First-principles data

We ran r²SCAN+rVV10 on the reaction O-SiHMe(OEt)* + O3 → O-SiH(OEt)(OOOMe)* (oxidant's insertion; following O-H* + SiHMe(OEt)2 → O-SiHMe(OEt)* + EtOH; the grafted Si is bonded to one O of the surface) on alpha-cristobalite SiO2 (101) surface, single silanol coverage 4.9 /nm² (1.63 nm² supercell) (remark: not checked against measurements; a lower path may exist; one determinant describes ozone poorly) and found that its activation barrier relative to the adsorbed state is 0.77 eV, its TS energy vs. separated reactants is 0.46 eV, its ΔE‡_rev is 3.39 eV and its overall barrier height, largest energy difference between any state and a later, higher one is 0.77 eV.